{"formula": "L10 CuAu", "sg": "P4/mmm, tetragonal", "xc": "DFT (LDA)", "density of electronic states g(E) within roughly 0.2 eV on either side of the Fermi level [states/eV per atom]": 0.304}
{"formula": "Co-Sn compound Co2Sn3", "sg": "P6_3/mmc, hexagonal", "case": "(0001) surface, 6.3 Å film", "xc": "DFT-PBEsol", "remark": "doubtful", "density of electronic states g(E) within roughly 0.2 eV on either side of the Fermi level [states/eV per atom]": 0.607}
{"formula": "Ti6Ni2N", "sg": "C2/m", "case": "(100) surface, 15.1 Å film", "xc": "DFT-PBEsol", "density of electronic states g(E) within roughly 0.2 eV on either side of the Fermi level [states/eV per atom]": 1.120}
{"formula": "lanthanum rhodium selenide (La3RhSe2)", "case": "film with its surfaces parallel to the (001) planes, about 9 Å thick (on the ordered crystal's own axes)", "xc": "DFT-r2SCAN", "density of electronic states g(E) within roughly 0.2 eV on either side of the Fermi level [states/eV per atom]": 0.763}
{"formula": "tantalum vanadium carbide (Ta3V2C5)", "sg": "C2/m, monoclinic", "case": "(100) surface, 17.7 Å film", "xc": "SOGGA", "density of electronic states g(E) within roughly 0.2 eV on either side of the Fermi level [states/eV per atom]": 0.360}
{"formula": "ErPt", "sg": "Pnma", "case": "(100) surface, 3.5 Å film", "xc": "PBEsol+SOC", "density of electronic states g(E) within roughly 0.2 eV on either side of the Fermi level [states/eV per atom]": 4.009, "maximum atom-resolved spin moment [μ_B]": 2.336, "maximum on-site orbital magnetic moment (absolute value) [μ_B]": 3.226}
{"formula": "Zr4TaN4", "sg": "I4/m", "case": "(001) surface, 9.2 Å film", "xc": "DFT (LDA)", "density of electronic states g(E) within roughly 0.2 eV on either side of the Fermi level [states/eV per atom]": 0.381}
{"formula": "calcium iridium indium germanide (Ca3IrIn3Ge2)", "sg": "P-62m, hexagonal", "case": "(10-10) surface, 6.3 Å film", "xc": "DFT-HSE06", "density of electronic states g(E) within roughly 0.2 eV on either side of the Fermi level [states/eV per atom]": 0.573}
{"formula": "fcc metallic silver", "xc": "PBEsol+D3(BJ)", "density of electronic states g(E) within roughly 0.2 eV on either side of the Fermi level [states/eV per atom]": 0.271, "average vF [10⁵ m/s]": 13.97}
{"formula": "Hf-Mn-Fe compound Hf3Mn2Fe", "sg": "P4/mmm, tetragonal", "case": "(101) surface, 11.8 Å film", "xc": "WC", "density of electronic states g(E) within roughly 0.2 eV on either side of the Fermi level [states/eV per atom]": 0.845, "spin polarization P close to the Fermi level [%]": -21.57, "maximum atom-resolved spin moment [μ_B]": 4.114}
{"formula": "zirconium ruthenium germanide (Zr2RuGe2)", "sg": "P4/mbm, tetragonal", "case": "(100) surface, 16.1 Å film", "xc": "DFT-r2SCAN", "density of electronic states g(E) within roughly 0.2 eV on either side of the Fermi level [states/eV per atom]": 0.529}
{"formula": "Ti-Mo-Ga compound Ti2MoGa2", "sg": "P4/mbm, tetragonal", "case": "(100) surface, 13.5 Å film", "xc": "DFT-PBEsol", "density of electronic states g(E) within roughly 0.2 eV on either side of the Fermi level [states/eV per atom]": 0.892}
{"formula": "radium palladium oxide (Ra2PdO3)", "sg": "Immm, orthorhombic", "case": "(100) surface, 7.9 Å film", "xc": "DFT-r2SCAN", "density of electronic states g(E) within roughly 0.2 eV on either side of the Fermi level [states/eV per atom]": 0.192}
{"formula": "Hf4AuZnN2", "sg": "P-6m2", "case": "(11-20) surface, 6.4 Å film", "xc": "DFT-HSE06", "density of electronic states g(E) within roughly 0.2 eV on either side of the Fermi level [states/eV per atom]": 0.474}
{"formula": "scandium oxide (Sc2O)", "sg": "P-3m1, trigonal", "case": "(11-20) surface, 6.4 Å film", "xc": "DFT-PBEsol", "density of electronic states g(E) within roughly 0.2 eV on either side of the Fermi level [states/eV per atom]": 1.008}
{"formula": "D022 Ni3W", "case": "(100) surface, 5.3 Å film", "xc": "DFT-HSE06", "density of electronic states g(E) within roughly 0.2 eV on either side of the Fermi level [states/eV per atom]": 0.638}
{"formula": "Pt-Au compound Pt5Au", "sg": "P4/mmm, tetragonal", "xc": "DFT-r2SCAN", "density of electronic states g(E) within roughly 0.2 eV on either side of the Fermi level [states/eV per atom]": 1.423}
{"formula": "Ta-Cu compound TaCu", "sg": "P4/nmm, tetragonal", "xc": "HSE03", "density of electronic states g(E) within roughly 0.2 eV on either side of the Fermi level [states/eV per atom]": 0.648, "average vF [10⁵ m/s]": 5.299}
{"formula": "Zr-Fe-Co compound Zr6FeCo5", "sg": "Cmmm, orthorhombic", "case": "(010) surface, 20.0 Å film", "xc": "r2SCAN+rVV10", "density of electronic states g(E) within roughly 0.2 eV on either side of the Fermi level [states/eV per atom]": 0.578, "spin polarization P close to the Fermi level [%]": 24.19, "maximum atom-resolved spin moment [μ_B]": 1.525}
{"formula": "ordered Ta0.5Nb0.5Mo", "sg": "Cmm2, orthorhombic", "case": "(010) surface, 9.2 Å film", "xc": "HSE12", "density of electronic states g(E) within roughly 0.2 eV on either side of the Fermi level [states/eV per atom]": 0.630}
{"formula": "Ta-W compound Ta4W", "sg": "I4/m, tetragonal", "xc": "DFT (LDA)", "density of electronic states g(E) within roughly 0.2 eV on either side of the Fermi level [states/eV per atom]": 1.077}
{"formula": "yttrium gold silicide (YAuSi)", "sg": "P-62m, hexagonal", "case": "(10-10) surface, 6.0 Å film", "xc": "TM", "density of electronic states g(E) within roughly 0.2 eV on either side of the Fermi level [states/eV per atom]": 0.562}
{"formula": "Pt-Sn compound Pt8Sn", "sg": "I4/mmm, tetragonal", "case": "(110) surface, 11.8 Å film", "xc": "DFT-r2SCAN", "density of electronic states g(E) within roughly 0.2 eV on either side of the Fermi level [states/eV per atom]": 1.050}
{"formula": "Ru-Co-Cu-Al compound Ru2CoCuAl2", "sg": "P4/mmm, tetragonal", "case": "(101) surface, 8.3 Å film", "xc": "DFT-r2SCAN", "density of electronic states g(E) within roughly 0.2 eV on either side of the Fermi level [states/eV per atom]": 0.972}
{"formula": "Pd3Ag", "sg": "Pm-3m", "case": "(111) surface, 4.5 Å film", "xc": "vdW-DF-cx", "remark": "doubtful", "density of electronic states g(E) within roughly 0.2 eV on either side of the Fermi level [states/eV per atom]": 1.492}
{"formula": "V-Mo compound VMo", "sg": "Pm-3m, cubic", "case": "(110) surface, 12.9 Å film", "xc": "DFT (LDA)", "density of electronic states g(E) within roughly 0.2 eV on either side of the Fermi level [states/eV per atom]": 0.893}
{"formula": "Zn-Al compound ZnAl3", "sg": "C2/m, monoclinic", "case": "(010) surface, 7.0 Å film", "xc": "vdW-DF3-opt1", "density of electronic states g(E) within roughly 0.2 eV on either side of the Fermi level [states/eV per atom]": 0.410}
{"formula": "Ir-Ni-Zn compound IrNi4Zn5", "sg": "P4/mmm, tetragonal", "case": "(110) surface, 6.2 Å film", "xc": "DFT (LDA)", "remark": "doubtful", "density of electronic states g(E) within roughly 0.2 eV on either side of the Fermi level [states/eV per atom]": 0.649}
{"formula": "Sc3Zn2Ga", "sg": "P-3m1", "case": "(11-20) surface, 4.7 Å film", "xc": "DFT-PBEsol", "density of electronic states g(E) within roughly 0.2 eV on either side of the Fermi level [states/eV per atom]": 1.376}
{"formula": "hcp Sn", "sg": "P63/mmc", "case": "(0001) surface, 10.7 Å film", "xc": "DFT-HSE06", "density of electronic states g(E) within roughly 0.2 eV on either side of the Fermi level [states/eV per atom]": 0.494}
{"formula": "Ba-Sr-Zn compound BaSr4Zn", "sg": "P4/mmm, tetragonal", "case": "(101) surface, 11.6 Å film", "xc": "DFT-r2SCAN", "density of electronic states g(E) within roughly 0.2 eV on either side of the Fermi level [states/eV per atom]": 1.325}
{"formula": "Sc2CrC2", "sg": "C2/m", "case": "(001) surface, 11.0 Å film", "xc": "DFT-r2SCAN", "density of electronic states g(E) within roughly 0.2 eV on either side of the Fermi level [states/eV per atom]": 0.576}